{"formula": "reaction SiH3N(CH3)2* → N(CH3)2* + SiH3* on Si-terminated IrSi(011) (axes b < a < c) precovered with 3.8 N(CH3)2 per nm²", "case": "lateral cell area: 1.57 nm²", "xc": "harmonic transition-state theory on r2SCAN+rVV10//rev-vdW-DF2", "remark": "the same calculation in rev-vdW-DF2 missed its lab check on clean surfaces' barriers; the layer rearranges into a higher form than its reference, and a lower one may exist; any barrier to entering the layer is left out; only an estimate, as no saddle converged; may be too fast, as any rise to the separated fragments isn't counted", "log10 of the reaction probability per collision from the gas (300 °C, if the layer doesn't block it)": -0.8}
{"formula": "reaction SiH3CH3* → SiH2CH3* + H* on Si-terminated C54-TiSi2(111) precovered with 3.9 (Cp) per nm²", "case": "lateral cell area: 1.82 nm²", "xc": "harmonic transition-state theory on RPBE//rev-vdW-DF2", "remark": "the layer has a lower arrangement that the search missed", "log10 of the reaction probability per collision from the gas (300 °C, if the layer doesn't block it)": -21.9}
{"formula": "reaction Rh(C2H4)2(acac)* → Rh(C2H4)2* + acac* on Rh(111) precovered with 5.7 NH per nm²", "case": "1.57 nm² cell, acac: acetylacetonate", "xc": "harmonic transition-state theory on rev-vdW-DF2", "remark": "this method missed its lab check on clean surfaces' barriers; the barrier may be far too high, as the path may not begin at the reactant's lowest pose; any barrier to entering the layer is left out; may be too fast, as any rise to the separated fragments isn't counted", "log10 of the reaction probability per collision from the gas (300 °C, if the layer doesn't block it)": -5.1}
{"formula": "the reaction HCN* → CH* + N* on Ir(111) precovered with 3.9 N per nm²", "case": "1.03 nm² cell", "xc": "harmonic transition-state theory on rev-vdW-DF2", "remark": "this method missed its lab check on clean surfaces' barriers; the barrier may be too high, as the path starts above the reactants' lowest state; the layer rearranges into a higher form than its reference, and a lower one may exist; any barrier to entering the layer is left out", "log10 of the reaction probability per collision from the gas (300 °C, if the layer doesn't block it)": -6.2}
{"formula": "HCHO* dissociation to HCO* + H* on CO/Ru(0001) with 9.8 CO species/nm²", "case": "lateral cell area: 1.02 nm²", "xc": "harmonic transition-state theory on RPBE//rev-vdW-DF2", "remark": "any barrier to entering the layer is left out", "log10 of the reaction probability per collision from the gas (300 °C, if the layer doesn't block it)": -8.2}
{"formula": "reaction SiH3CH3* → CH3* + SiH3* on Si-terminated PtSi(011) (axes b < a < c) precovered with 15.8 Si per nm²", "case": "lateral cell area: 1.58 nm²", "xc": "harmonic transition-state theory on RPBE//rev-vdW-DF2", "remark": "the search may have missed a lower arrangement of the layer", "log10 of the reaction probability per collision from the gas (300 °C)": -21.8}
{"formula": "O transfer to the surface (WO2Cl2* → WOCl2* + O*) on the Si-terminated (112) slab of tetragonal WSi2 with a preadsorbed I layer of 5.6 atoms nm⁻²", "case": "lateral cell area: 1.24 nm²", "xc": "harmonic transition-state theory on rev-vdW-DF2", "remark": "this method missed its lab check on clean surfaces' barriers; the surface itself rearranges; counts from the reactant's rearranged layer; the top may be too high, as its layer is in a higher form than the reactant's; may include a further rebuilding of the surface; may be too fast, as any rise to the separated fragments isn't counted", "log10 of the reaction probability per collision from the gas (300 °C, if the layer doesn't block it)": -1.9}
{"formula": "Si2Cl6* → 2 SiCl3* at the Si-terminated NbSi2(10-12) surface covered beforehand by 6.5 CH3 per square nanometre", "case": "lateral cell area: 1.53 nm²", "xc": "harmonic transition-state theory on rev-vdW-DF2", "remark": "this method missed its lab check on clean surfaces' barriers; the surface itself rearranges; the layer rearranges into a higher form than its reference, and a lower one may exist; may include a further rebuilding of the surface; any barrier to entering the layer is left out; may be too fast, as any rise to the separated fragments isn't counted; further bonds break past the saddle", "log10 of the reaction probability per collision from the gas (300 °C, if the layer doesn't block it)": -16.1}
{"formula": "the reaction MoO2Br2* → MoOBr2* + O* on Si-terminated Mo3Si(110) precovered with 7.4 Cl per nm²", "case": "1.35 nm² cell", "xc": "harmonic transition-state theory on optB88-vdW//rev-vdW-DF2", "remark": "the same calculation in rev-vdW-DF2 missed its lab check on clean surfaces' barriers; the saddle has no imaginary mode on a rigid slab; the layer rearranges into a higher form than its reference, and a lower one may exist; may be too fast, as any rise to the separated fragments isn't counted", "log10 of the reaction probability per collision from the gas (300 °C, if the layer doesn't block it)": -1.6}
{"formula": "SiH4(ads) → SiH3(ads) + H(ads) on Me-amd-precovered (1.9 nm⁻²) Ni/Si-terminated NiSi(111)", "case": "1.54 nm² cell, Me-amd: N,N'-dimethylacetamidinate", "xc": "harmonic transition-state theory on RPBE//rev-vdW-DF2", "remark": "the search may have missed a lower arrangement of the layer", "log10 of the reaction probability per collision from the gas (300 °C, if the layer doesn't block it)": -8.2}
{"formula": "elementary step Al(C2H5)3* ⟶ Al(C2H5)2* + C2H5* on Al3Ta(110) (Al termination) precovered with 2.9 N(CH3)2/nm²", "case": "lateral cell area: 1.4 nm²", "xc": "harmonic transition-state theory on optB88-vdW//rev-vdW-DF2", "remark": "the same calculation in rev-vdW-DF2 missed its lab check on clean surfaces' barriers; the layer rearranges into a higher form than its reference, and a lower one may exist; any barrier to entering the layer is left out; may be too fast, as any rise to the separated fragments isn't counted", "log10 of the reaction probability per collision from the gas (300 °C, if the layer doesn't block it)": -2.2}
{"formula": "reaction Si3H8* → SiH3SiH2* + SiH3* on Si-terminated CoSi2(111) precovered with 3.4 acac per nm²", "case": "1.49 nm² cell, acac: acetylacetonate", "xc": "harmonic transition-state theory on RPBE//rev-vdW-DF2", "remark": "the layer has a lower arrangement that the search missed; the barrier may be too low, as DFT didn't follow the whole path", "log10 of the reaction probability per collision from the gas (300 °C, if the layer doesn't block it)": -26.1}
{"formula": "SiH4* → SiH3* + H* on TaSi2(10-12), Si-terminated, 7.9 CH3 nm⁻² precoverage", "case": "lateral cell area: 1.53 nm²", "xc": "harmonic transition-state theory on RPBE//rev-vdW-DF2", "remark": "the layer has a lower arrangement that the search missed; the surface itself rearranges; the layer rearranges into a higher form than its reference, and a lower one may exist; any barrier to entering the layer is left out", "log10 of the reaction probability per collision from the gas (300 °C, if the layer doesn't block it)": -7.4}
{"formula": "reaction Cu(P(CH3)3)(Cp)* → Cu(cyclo[CCHCHCHCH])(P(CH3)3)* + H* on Al-terminated θ-CuAl2(001) precovered with 6.0 C2H5 per nm²", "case": "lateral cell area: 1.83 nm²", "xc": "harmonic transition-state theory on rev-vdW-DF2", "remark": "this method missed its lab check on clean surfaces' barriers; the barrier may be too high, as the path starts above the reactants' lowest state; the surface itself rearranges; the layer rearranges into a higher form than its reference, and a lower one may exist; the search may have missed a lower arrangement of the layer; may be too fast, as any rise to the separated fragments isn't counted", "log10 of the reaction probability per collision from the gas (300 °C, if the layer doesn't block it)": -25.8}
{"formula": "the reaction Ti(N(CH3)2)2Cl2* → Ti(CH3NCH2)(N(CH3)2)Cl2* + H* on Al-terminated γ-TiAl(110) precovered with 7.3 Cl per nm²", "case": "1.37 nm² cell", "xc": "harmonic transition-state theory on RPBE//rev-vdW-DF2", "remark": "the layer has a lower arrangement that the search missed; the barrier may be too high, as the path starts above the reactants' lowest state; the surface itself rearranges; counts from the reactant's rearranged layer; the top may be too high, as its layer is in a higher form than the reactant's; the search may have missed a lower arrangement of the layer; may include a further rebuilding of the surface; the layer is metastable; the barrier may be too low, as DFT didn't follow the whole path; any barrier to entering the layer is left out; may be too fast, as any rise to the separated fragments isn't counted", "log10 of the reaction probability per collision from the gas (300 °C, if the layer doesn't block it)": -33.8}
{"formula": "reaction Ru(C6H6)(chd)* → Ru(cyclo[CCHCHCHCHCH])(chd)* + H* on Al-terminated RuAl(100) precovered with 1.2 chd per nm²", "case": "1.61 nm² cell, chd: 1,3-cyclohexadiene", "xc": "harmonic transition-state theory on rev-vdW-DF2", "remark": "this method missed its lab check on clean surfaces' barriers; the barrier may be too low, as DFT didn't follow the whole path; any barrier to entering the layer is left out; may be too fast, as any rise to the separated fragments isn't counted", "log10 of the reaction probability per collision from the gas (300 °C, if the layer doesn't block it)": -3.7}